Simulation summary

Within r²SCAN, FeAlCrO4 (Imma, #74) is found to have a net magnetic moment μ of 0.1 μB per atom.
Within r²SCAN+rVV10, ThZnAsN (R-3m, #166) is found to have a mean atomic volume of 19 Å^3/atom.